Computed values

Compound	Symmetry	System	Theory	Remark	Result
Nb5Ir4Rh	P4/mmm	Pd substituting for Rh, 1 in 4	vdW-DF3-opt1	-	DOS within ~0.4 eV of EF 0.798 states/eV per atom
trigonal SnNbS2Se2	P-3m1, no. 164	Bi atom occupying a Sn lattice site (Bi_Sn), 1 out of 4	LDA	-	DOS within ~0.4 eV of EF 0.388 states/eV per atom
tetragonal TaTi5Sb2	P-4m2, no. 115	neutral Ta-on-Ti antisite defect (Ta_Ti) (site 1 of 2), 32-atom simulation cell	mBEEF	-	DOS within ~0.4 eV of EF 1.291 states/eV per atom
Ba3Ir4Ge16	Fmmm	-	optPBE-vdW	-	DOS within ~0.4 eV of EF 0.443 states/eV per atom
orthorhombic Al5Pt2Nb	Fmmm, no. 69	-	HSE06	-	DOS within ~0.4 eV of EF 0.314 states/eV per atom
A15 CoV3	-	Li atom occupying a Co lattice site (Li_Co), 1 out of 8	r2SCAN-L	-	DOS within ~0.4 eV of EF 1.067 states/eV per atom
hexagonal Co6NbTi	P-6m2, no. 187	-	r²SCAN	doubtful: the average over energy may be far from the value at the Fermi level itself, and can even change the other way	DOS within ~0.4 eV of EF 1.047 states/eV per atom
CsCl-type RhIn	Pm-3m	-	LDA+SOC	-	DOS within ~0.4 eV of EF 0.508 states/eV per atom
rhombohedral MoBaO3	R-3m, no. 166	-	OFR2	-	DOS within ~0.4 eV of EF 0.406 states/eV per atom
V4CrMn	P4/mmm	neutral Mn-on-V antisite (next to 1 Cr, 4 Mn and 9 V), 24-atom cell	mBEEF	-	DOS within ~0.4 eV of EF 0.822 states/eV per atom
tetragonal SnNi6Hf	P4/mmm, no. 123	Cd atom occupying a Sn lattice site (Cd_Sn), 1 out of 4	r2SCAN+SOC	doubtful: the average over energy may be far from the value at the Fermi level itself, and can even change the other way	DOS within ~0.4 eV of EF 0.701 states/eV per atom
hexagonal Ta2Zr3Ge3	P63/mcm, no. 193	-	HSE06	-	DOS within ~0.4 eV of EF 0.446 states/eV per atom
Ti2MnRh2CuGa2	P-4m2	neutral Mn-on-Ga antisite, 32-atom cell	r2SCAN+rVV10	-	DOS within ~0.4 eV of EF 0.396 states/eV per atom; DOS spin polarization near EF 7.17 %; net spin magnetic moment per cell 4.316 Bohr magnetons; largest atomic spin magnetic moment 3.897 Bohr magnetons
B2 AlRh	-	Re atom occupying a Rh lattice site (Re_Rh), 1 out of 16	r2SCAN-L	-	DOS within ~0.4 eV of EF 0.231 states/eV per atom
1T'-TaTe2	C2/m	Ti substituting for Ta (site 1 of 2), 1 in 9	r²SCAN	-	DOS within ~0.4 eV of EF 0.418 states/eV per atom
monoclinic Ga3IrSc3	C2/m, no. 12	neutral Sc-site vacancy (V_Sc) (9-fold site), 42-atom simulation cell	mBEEF	-	DOS within ~0.4 eV of EF 0.659 states/eV per atom